- sinoite (Si2N2O), interstitial B diffusion, path: the lowest for long-range travel along one line, charge +3: DFT (PBEsol) (remark: not checked against measurements) barrier height for migration 1.48 eV
- W segregant at the Σ11 (332)[1-10] STGB in fcc Cu, solute concentration at the boundary of 1 atom/1.20 nm²: DFT (r2SCAN) (remark: not checked against measurements) free-surface segregation energy, ΔE_seg^FS, relative to substitutional solute in bulk Cu, for the lowest-energy site on either fracture surface (negative = segregation favored) -0.06 eV
- gaseous GeCl2(PH3), name: dichloro(phosphine)germanium: binary-encounter-Bethe (BEB) theory on G0W0 levels//ωB97X-D3(BJ) (remark: not checked against measurements) electron-impact ionisation rate coefficient for Maxwellian electrons at kT = 2 eV 5.7e-16 m³/s, electron-impact ionisation rate coefficient for Maxwellian electrons at kT = 3 eV 4.4e-15 m³/s, electron-impact ionisation rate coefficient for Maxwellian electrons at kT = 5 eV 2.7e-14 m³/s, electron-impact ionisation rate coefficient for Maxwellian electrons at kT = 10 eV 1.3e-13 m³/s
- ligand-exchange intermediate for RhHF5(g) + SiH4(g) → RhH2F4(g) + SiH3F(g), S = 3/2, reacting bonds limited to Rh-F (old) and Si-F (new): ωB97X-D3(BJ) Rh-F bond length (bond that breaks during the reaction) 2.36 Å, Rh–F Mayer BO (bond cleaved in the reaction) 0.14, Si-H bond length (bond that breaks during the reaction) 3.26 Å, Si–H Mayer BO (bond cleaved in the reaction) 0.03, Rh–H separation for the bond created by the reaction 6.52 Å, rhodium-hydrogen bond order from Mayer analysis for the bond that the reaction forms 0.00
- alpha-cristobalite SiO2 (101) surface, single silanol coverage 4.9 /nm², reaction O-Mn(iPr-amd)* + NH3 → O-Mn(NH2)* + HiPr-amd (co-reactant's ligand exchange; following O-H* + Mn(iPr-amd)2 → O-Mn(iPr-amd)* + HiPr-amd; the grafted Mn is bonded to one O and one OH of the surface; iPr-amd = N,N'-diisopropylacetamidinato), cell cross-section 1.63 nm² parallel to the surface: transition-state theory on rev-vdW-DF2//r2SCAN+rVV10 (remark: r2SCAN+rVV10 missed its lab check on barriers; a barrierless path may exist) log₁₀ of the first-order rate constant for reaction from the adsorbed state, in s⁻¹, at 300 °C 5.8, log₁₀ of the first-order rate constant for reaction from the adsorbed state, in s⁻¹, at 400 °C 6.8
- cubic In2O3, Zn–F defect pair (Zn(In)–F(i)), charge state -1, total spin 1/2, In site with CN = 6 (avg. In–O 2.18 Å), point group ≈ C1: r2SCAN on HSE06 geometries total spin-up minus spin-down population of the F atoms 0.06 electrons, total spin-up minus spin-down population of the In atoms -0.01 electrons, total spin-up minus spin-down population of the O atoms 0.95 electrons, total spin-up minus spin-down population of the Zn atoms 0.01 electrons
- Ge at the Σ13 (31-40)[0001] symmetric tilt grain boundary in hcp Ru, substituting for Ru 2.5 Å from the boundary plane, one solute atom per 0.83 nm²: DFT (r2SCAN) (remark: this method missed its lab check) segregation energy relative to a substitutional site in bulk Ru (negative = favorable segregation) -0.33 eV
- amorphous Ga-Zn oxide (Ga:Zn = 1:2), O atom (bonded to 2 Ga and 1 Zn at 1.84 to 1.91 Å), defect-free, quenched sample 4: r2SCAN with semicore states (remark: such values missed their lab check; a learned potential made the glass) nuclear quadrupole coupling constant C_Q of ¹⁷O 3.67 MHz
- Si dangling bond (backed by two O and one Si) with As in place of the Si near the interface of SiO2 on Si0.75Ge0.25(110) strained to Si, distance from interface 1 into the amorphous SiO2: 1.4 Å: hybrid DFT (HSE06) (remark: one site in one model) spin-only total magnetic moment of the supercell, charge state 0 0.00 μB, d_min of the As atom (bond to O, q = 0) 1.767 Å, intrinsic atomic orbital (IAO) partial charge of As in charge state 0 0.94 e
- InGaZnO4 quenched into the amorphous state at 3 K ps⁻¹, O atom (bonded to 2 In, 1 Ga and 1 Zn; 2.70 Å from the defect) at an O vacancy with one H 3.4 Å away (charge -1; as H on metal; the missing O was bonded to 2 Ga and 2 Zn; the metals nearest to the vacant site are Zn at 1.3 Å, Zn at 1.6 Å, Ga at 2.3 Å, In at 2.8 Å and Ga at 3.2 Å): DFT (r2SCAN) (remark: not checked against measurements; a learned potential made the glass; it may ionize in a larger cell; metals trap two of the electrons, and in HSE06 such forms are almost never as stable as charge +1; without the cell's charged background, about 0.2 eV higher per unit of positive charge; with the core hole its sign may differ) initial-state oxygen 1s core-electron binding energy minus its mean value in the film without defects 0.01 eV, initial-state oxygen 1s core-electron binding energy minus that of the same atom without the defect 0.04 eV
- HfO2 in Pca21, C on O's site, on the O site with 4 Hf neighbours at a mean 2.18 Å, net spin 1 μB at charge +3 and 0 μB at charge +2: HISS (remark: it has rearranged away from the named sites; this method missed its lab check) (3+/2+) CTL above the VBM 3.56 eV, (3+/2+) CTL below the CBM 3.41 eV
- Pt(s) formation from Pt(CH3)2(CO)2(g) and 2 H2O(g) with 4 CO(g) and 5 H2(g) as by-products: r2SCAN+rVV10//rev-vdW-DF2 (remark: this method missed its lab check, putting depositions too far uphill) electronic energy of reaction 5.28 eV, reaction Gibbs energy at 200 °C with all gaseous species at partial pressures of 1 bar 0.68 eV, reaction Gibbs energy at 300 °C with all gaseous species at partial pressures of 1 bar -0.05 eV, reaction Gibbs energy at 400 °C with all gaseous species at partial pressures of 1 bar -0.79 eV
- MoO2I2(a) → MoOI2(a) + O(a) on the Mo(110) surface with a preadsorbed hydrogen density of 10.7 atoms/nm², 1.12 nm² of surface per periodic cell: rev-vdW-DF2 Mo-O bond length in the transition state (breaking bond) 2.59 Å, magnitude of the imaginary frequency at the transition state in the rigid-slab approximation 40 cm⁻¹, net atomic Bader charges summed over the adsorbate in the transition state -2.04 e, zero-point energy correction to the forward activation energy -0.02 eV
- 4H-SiC, B–Ga defect pair (B(C)–Ga(Si)), 4H polytype, charge -1, spin 1/2, on the hexagonal site of Si and the quasi-cubic site of C, about Cs symmetry, nucleus: Si with 3 C at 1.89 to 1.90 Å and 1 B at 1.91 Å, 1.91 Å from the atom with the most spin, mean of 2 alike: hybrid DFT (HSE06) spin-up minus spin-down electron count in the atom's Voronoi cell 0.018 electrons, integrated s spin density inside the atomic PAW sphere -0.002 electrons, d-orbital spin population in the atom's PAW sphere 0.009 electrons
- a shorted capacitor of polar (Pca21) Hf0.5Zr0.5O2 (001) between Ti-ended TiN(111) electrodes, 8 cation planes thick, ordered alloy, rock-salt TiN strained to fit the film, abrupt single-domain model, polarization counted from cubic fluorite, with Nb in place of the metal of the electrode's first plane at its top interface, polarized away from the top interface, planes counted from the interface that the polarization points away from: r2SCAN+rVV10 (remark: not checked against measurements; the film became distorted at an interface) average Bader charge of the cations in cation plane 7 2.54 e, average Bader charge of the cations in cation plane 8 1.96 e
- P-4m2 GaAlAs2 doped with 1.4×10²¹ cm⁻³ Cd (12.5% of the Al sites), atomically ordered alloy, neutral dopants on a regular lattice, r2SCAN cell of the dopant-free crystal, SOC off: TASK on r2SCAN geometries (remark: the same calculation in HSE06 missed its lab check) hole optical mass from rigid-band filling of the pure host to the same carrier concentration 0.503 m₀, rigid-band unscreened plasma energy of the pristine host at equal hole density 1.94 eV